First-principles data

We ran r²SCAN on polar orthorhombic (Pca21) HfO2 with La on 6.25% of the cation sites and Nb on 6.25% of the cation sites (Hf28La2Nb2O64 SQS (one configuration), (001) film strained biaxially by -2%, collective polarization reversal, o-t-o path) (remark: the same calculation in r2SCAN+rVV10 missed its lab check; real films switch at far lower fields) and found that its intrinsic coercive field from the path's steepest slope (forward) is 13.7 MV/cm and its intrinsic coercive field from the path's steepest slope (backward) is 14.3 MV/cm.